DFT-PBEsol gives monoclinic (P21/c) ZrO2 with Ge on 6.25% of the cation sites, with the dopants filling adjacent cation planes in turn, normal to the polar phase's c axis (stress-free, Zr30Ge2O64 cell) (remark: not checked against measurements) a calculated E_g (counting any defect levels) of 3.41 eV.

r2SCAN+rVV10 predicts that wurtzite GaN with Zn on 8.33% of the cation sites and Zr on 8.33% of the cation sites (stress-free, one quasi-random Ga40Zn4Zr4N48 cell) (remark: not checked against measurements) has a kt² of 3.6 %.

PBEsol on r2SCAN+rVV10 geometries predicts that a vacuum-separated HfO2 (100) slab containing 4 cation planes and constructed from the non-centrosymmetric orthorhombic structure (space group Pca2_1) (polar c axis, bare surfaces) (remark: not checked against measurements) has a γ_surf (mean of both faces) of 1.60 J/m^2, a relative energy ΔE referenced to monoclinic P21/c bulk of 689.2 meV per cation, a ΔE_bulk of the parent phase relative to the m-phase (P21/c) of 60.0 meV per cation and a magnitude of the vacuum-level offset between the two faces of 0.00 eV.

LAK gives Ga9Rh2 (Pc) (r²SCAN geometry, b < a < c setting) a resistivity scaling figure of merit ρλ (constant-λ approximation, from orientation-averaged σ) of 31.4 ×10⁻¹⁶ Ω m².

LAK on r2SCAN geometries gives a Ga atom (neighbours O at 1.95, 1.99 and 2.02 Å; H at 1.56 and 1.85 Å; nearest metal Ga at 2.94 Å; 1.56 Å from the defect) at an O vacancy holding two H (charge 0; as two H on metals; the missing O was bonded to 1 Ga and 2 Zn; nearest metals Ga at 1.8 Å, Zn at 2.0 Å, Zn at 2.8 Å, In at 2.9 Å and Ga at 3.7 Å) in a-InGaZnO4 at a low density of 4.75 g/cm³ (remark: such values missed their lab check; a learned potential made the glass) a C_Q(⁷¹Ga) of -37.5 MHz and an EFG asymmetry parameter η of 0.85.

DFT-PBEsol gives an adsorbed titanium cluster of 4 atoms on clean TaC(100) (lowest-energy structure found, unreacted with the surface) (remark: the same calculation in r2SCAN+rVV10 missed its lab check; its magnetic state differs between methods) a binding energy per atom relative to isolated adatoms (positive = bound) of 1.03 eV, an E_(N−1) + E_1 − E_N (adsorbed clusters and isolated adatom) of 1.99 eV, an E/atom above the bulk metal of 0.47 eV, a per-atom atomization energy of the supported cluster, to free atoms and the bare surface of 5.35 eV and a fragmentation energy into adsorbed clusters of 2 and 2 atoms of 1.87 eV.

HSE06-D3(BJ)//r2SCAN+rVV10 predicts that the reaction O-H* + MoO2Cl2 → O-MoO2Cl* + HCl at a full inhibitor layer of ethanethiol (bound by EtSH + OH* → C2H5S* + H2O; 4.5 per nm²) on a-Al2O3 with an OH site density of 7.2 sites/nm² (1.11 nm² surface unit cell) (remark: not checked against measurements; an unconfirmed saddle; one patch of a glass that a learned potential made; the slab has a lower form) has an E_TS relative to the separated reactants of 0.28 eV and a reaction barrier from the adsorbed state of 1.42 eV.

transition-state theory on optB88-vdW//r2SCAN+rVV10 predicts that Si2Cl6 adsorbed on clean TiN(100) surface (1.16 nm² surface unit cell) (remark: not checked against measurements; the adsorbed molecule has a nearly broken bond) has an Arrhenius activation energy of molecular desorption at 250 °C of 3.00 eV, a 150 °C rate constant for desorption as the intact molecule, as log10(k/s⁻¹) of -18.1, a 250 °C rate constant for desorption as the intact molecule, as log10(k/s⁻¹) of -11.2, a 350 °C rate constant for desorption as the intact molecule, as log10(k/s⁻¹) of -6.6 and a 450 °C rate constant for desorption as the intact molecule, as log10(k/s⁻¹) of -3.2.

r2SCAN with a full core hole predicts that an O atom (neighbours Ga at 1.85 Å (which has 4 O), In at 2.06 Å (4 O), In at 2.14 Å (5 O); 2.52 Å from the defect) at an O vacancy (charge 0; the missing O was bonded to 4 In; nearest metals In at 1.8 Å, In at 2.2 Å, In at 2.3 Å, In at 2.5 Å and In at 3.7 Å) in amorphous multicomponent oxide with In, Ga and Zn cations in a mole ratio of 5:1:3 (broadening = 1 eV, energy calibrated to expt. ZnO peak) (remark: not checked against measurements; a learned potential made the glass) has an O K-edge XAS peak cross-section (1st of 3 peaks) of 0.87 Mb, an oxygen K-edge photoabsorption cross section at peak 2 of 3 of 0.62 Mb and an O K-edge XANES peak cross-section (peak 3 of 3) of 0.43 Mb.

ωB97M-V//ωB97X-D3(BJ) predicts that the gas-phase dissociation HfI(NMe2) → Hf(NMe2) + I (remark: not checked against measurements; includes a large, rough spin-orbit shift) has a BDE at 0 K of 3.58 eV.

HSE06+rVV10 on r2SCAN+rVV10 geometries gives one Ru atom on substrate-free monolayer 1H-WS2 with an isolated O_S point defect in the top S sublayer (where the adatom comes to rest from above, 2D periodic sheet model with 81 atoms) an energy of the highest occupied state referenced to the atom-side vacuum level of -5.16 eV and an energy of the lowest unoccupied state referenced to the atom-side vacuum level of -3.76 eV.

transition-state theory on RPBE with r2SCAN+rVV10's prefactor gives a lone Mo adatom on the Mg-alloyed Cu(100) surface, with Mg in 25% of top-layer sites (remark: not checked against measurements; the adatom is metastable, as it's lower once it enters or rearranges the surface; the added element's arrangement is assumed) a hopping rate per path in the easiest direction at 25 °C of 31000 s⁻¹, a hopping rate per path in the easiest direction at 100 °C of 1.2e+06 s⁻¹, a hopping rate per path in the easiest direction at 250 °C of 8.3e+07 s⁻¹ and a hopping rate per path in the easiest direction at 400 °C of 8.6e+08 s⁻¹.

rev-vdW-DF2 predicts that the dissociation of adsorbed Si2H6 into 2 adsorbed SiH3 on Mo(110) with 4.5 preadsorbed N(CH3)2 per nm² (1.12 nm² surface supercell) (remark: not checked against measurements; it may split as it lands; the layer rearranges into a higher form than its reference, and a lower one may exist) has a ΔE_r (each adsorbed species calculated separately) of -2.83 eV.

CCSD(T)//ωB97X-D3(BJ) gives the electron-induced heterolytic cleavage SnFBr2 → SnBr2⁺ + F⁻ in the gas phase (remark: not checked against measurements) a thermodynamic threshold energy at 0 K of 9.16 eV.

DFT-r2SCAN predicts that an O atom (bonded to 3 Ga; 3.18 Å from the defect) at an O vacancy holding one H (charge +1; as H on metal; the missing O was bonded to 2 Ga and 1 Zn; nearest metals Ga at 1.7 Å, Zn at 2.9 Å, Ga at 3.0 Å, Zn at 3.4 Å and Zn at 3.4 Å) in amorphous Ga-Zn oxide (Ga:Zn = 1:2) (remark: such values missed their lab check; a learned potential made the glass) has a ¹⁷O C_Q of 4.38 MHz and an EFG asymmetry parameter η of 0.36.

r2SCAN+rVV10 predicts that a C atom (in C13H17HfO; bonded to H, 2 C and Hf; one of 8 alike) of the adsorbed product of the step N-H* + Hf(MeCp)2Me(OMe) → N-Hf(MeCp)2(OMe)* + CH4 on β-Si3N4(0001) surface with 6.0 NH2 and 6.0 NH groups per nm² (surface concentration Γ = 0.67 nm⁻²) (remark: the product may have lower forms) has a length of the C–H bond of 1.08 angstrom, a length of the shortest carbon–carbon bond of 1.41 angstrom, a longest C–C bond length of 1.42 angstrom, a length of the C–Hf bond of 2.60 angstrom and a Δz above the uppermost heavy atom of the adsorbate-free surface of 4.2 angstrom.

rev-vdW-DF2 predicts that a substitutional Ti impurity at a lattice site 1.8 Å beneath the (100) surface of Rh (remark: this method missed its lab check on pure metals) has an energy to replace one rhodium atom with titanium using the elemental solids as reservoirs of -2.68 eV and a solute segregation energy (zero at the corresponding site 3.7 Å deep, negative where this site is more stable) of -0.45 eV.

rev-vdW-DF2 gives AlHF2 adsorbed on Ru(0001) a ΔZPVE on adsorption of 0.02 eV, an adsorbate net charge from Bader charge analysis of 0.19 e, a change in work function due to adsorption of one adsorbate per 1.02 nm² of 0.61 eV and a highest unscaled harmonic adsorbate frequency ω_max of 1705 cm^-1.

transition-state theory on rev-vdW-DF2//r2SCAN+rVV10 gives the reaction GeH3CH3(g) → GeH2CH3* + H* (dissociative adsorption) at two bonded surface atoms (bare Si and bare Si) on hydrogen-passivated silicon (110) surface outside the reaction site (surface cell area 1.25 nm²) (remark: r2SCAN+rVV10 missed its lab check on barriers) a log10 of the gas-surface reaction rate in s⁻¹ per free site at a reactant gas pressure of 1 Torr and 400 °C of 1.6, a log10 of the gas-surface reaction rate in s⁻¹ per free site at a reactant gas pressure of 1 Torr and 600 °C of 1.7, a log10 of the gas-surface reaction rate in s⁻¹ per free site at a reactant gas pressure of 1 Torr and 800 °C of 1.7, a log10 of the gas-surface reaction rate in s⁻¹ per free site at a reactant gas pressure of 1 Torr and 1000 °C of 1.8, a log10 of the rate constant in s⁻¹ from the adsorbed state at 400 °C of 9.2 and a log10 of the rate constant in s⁻¹ from the adsorbed state at 600 °C of 10.0.

rev-vdW-DF2 on r2SCAN+rVV10 geometries predicts that one He atom in a-C:H with a hydrogen content of 36 at.% (simulation cell C96H54) (lowest-energy solute site in one amorphous cell, centred 2.65 Å from the nearest atom of the solute-free host, minimum solute–host separation r(He–H) = 2.65 Å) (remark: not checked against measurements; the glass is a bond-switching model) has an energy of solution from the gas phase (negative if energetically favourable) of -0.06 eV.

r2SCAN+rVV10 gives the tetragonal (P42/nmc) phase of HfO2 doped with Y on 6.25% of cation sites, with 1.56% of the O sites vacant for charge compensation (film constrained in plane to the (111) net of the polar phase, biaxially strained by -2%, own lowest-energy orientation, alloy modeled by one Hf30Y2O63 SQS) (remark: the tetragonal cell is distorted, and is tetragonal only on average) a mean Born dynamical charge of Y of 3.97 e, a mean Born dynamical charge of Hf of 5.16 e and a mean Born dynamical charge of O of -2.59 e.

DFT-PBEsol predicts that a 4-atom Ru cluster on θ-TaN(0001), with a full layer of NH in the places of the next N (lowest form found, unreacted with the surface) (remark: the same calculation in r2SCAN+rVV10 missed its lab check; rests on an intact structure that is metastable against reacting with the surface; an idealized termination) has a binding energy per atom relative to isolated adatoms (positive = bound) of 0.88 eV, an E_(N−1) + E_1 − E_N (adsorbed clusters and isolated adatom) of 1.19 eV, an E/atom above the bulk metal of 3.22 eV, a per-atom atomization energy of the supported cluster, to free atoms and the bare surface of 4.55 eV and a fragmentation energy into adsorbed clusters of 2 and 2 atoms of 2.83 eV.

r2SCAN with HSE06 band edges gives a boron dopant on a dysprosium site in Dy2O3 (Ia-3) (occupying the 8a position with 6 neighbouring O at an average of 2.28 Å, element-referenced chemical potentials 0 eV (B) and 0 eV (Dy)) (remark: the guest's 4f shell is frozen; not checked against measurements) an energy of formation for net charge +3 with the electron chemical potential at the VBM of 2.95 eV, an energy of formation for net charge 0 with the electron chemical potential at the VBM of 5.34 eV, an energy of formation for net charge -1 with the electron chemical potential at the VBM of 10.42 eV, an energy of formation for net charge -2 with the electron chemical potential at the VBM of 16.07 eV and a formation energy with the Fermi level at midgap of 5.34 eV.

transition-state theory on HSE06-D3(BJ)//r2SCAN+rVV10 predicts that the reaction [C6H5N]H* + HfCl4 → [C6H5N]HfCl3* + HCl at a full inhibitor layer of aniline (bound by aniline + OH* → C6H6N* + H2O; 3.9 per nm²) on amorphous Ta2O5 with 4.7 OH per nm² (1.27 nm² cell, gas at 10 Pa) (remark: not checked against measurements; one patch of a glass that a learned potential made; the slab has a lower form; with estimated vibrations) has an Arrhenius activation energy of the reaction from the adsorbed state at 250 °C of 2.01 eV, a log10 of the surface reaction rate constant relative to the adsorbed state, k in s⁻¹, T = 250 °C of -6.3, a log10(k_rev/s⁻¹) at 250 °C of 10.2 and a log10 of the probability of reaction per gas-surface collision at 250 °C of -16.7.